First-principles data

Crystal  Symmetry  System  Theory  Remark  Vacuum work function [eV]  observed
WTe2  -  neutral tungsten-on-tellurium antisite in a sheet, 36-site supercell  GGA-PBEsol  doubtful  3.79  -
WMo2  -  (110) surface slab, around 9 angstroms thick, outermost molybdenum swapped out for niobium  LDA  -  4.84  -
(100) LaIrSi3 surface  I4mm  8.6 Å thick film  vdW-DF2  -  3.95  -
(110) CoNiSi2 surface  Pmm2  6.5 Å thick film  GGA-PBE  -  4.68  -
(010) MoP2 surface  Cmc21  5.6 Å thick film  GGA-PBEsol  -  4.95  -
(111) Fe surface  Fm-3m  11.8 Å thick film  LDA  doubtful  5.29  Fe (bcc, Im-3m): work function 4.81 eV (single crystal, (111) face, photoemission)
Pt3SSe2Te3  P3m1  sheet, 1 layer  LDA  doubtful  5.29  -
HfTaC2  P4/mmm  (110) surface, 4.5 Å film  GGA-PBEsol  -  3.17  -